DFT results

Compound & Symmetry & Functional & Magnetic moment [μ_B/atom] \\
\hline
Ag3PS4 & Pmn21 & HSE06 & 0.00 \\
orthorhombic ScNi4Ge & Cmmm & r2SCAN & 0.00 \\
hexagonal SrBe3O4 & P-62c & HSEsol & 0.00 \\
triclinic MgHg4SeS4 & P1 & r²SCAN+rVV10 & 0.00 \\